Calculated properties

In2Ga3P5 (Cm), -1.2% uniaxial strain along [010] by DFT (r2SCAN) -> electron effective mass 0.11 electron masses
ScInGaCoO6 (No. 146) by hybrid DFT (HSE06) (remark: doubtful) -> electron effective mass 2.32 electron masses
BeMg3S4 (No. 215) by HSEsol -> electron effective mass 0.41 electron masses
Ar (argon) (No. 225), at a pressure of 4 GPa by r2SCAN+D3(BJ) -> electron effective mass 0.48 electron masses; vs expt.: Ar (solid, Fm-3m) at ambient pressure: electron mass 0.5 m_e (from Wannier series of Xe impurity, impurity exciton spectra)
Ba2SrHf3O9 (No. 123) by DFT (PBEsol) -> electron effective mass 0.46 electron masses
C34H44 (No. 2), at a pressure of 3 GPa by DFT-LDA -> electron effective mass 2.40 electron masses
C8H6Br4 (P-1) by r2SCAN+D4 (remark: doubtful) -> electron effective mass 2.82 electron masses
C5FeO5 (No. 15), at a pressure of 4 GPa by mTASK -> electron effective mass 3.30 electron masses